{"compound": "NbWTe3S", "system": "sheet", "method": "PBEsol", "E_mix (reference: NbWS₄ and NbWTe₄ sheets of the same type) [meV/atom]": 21.74}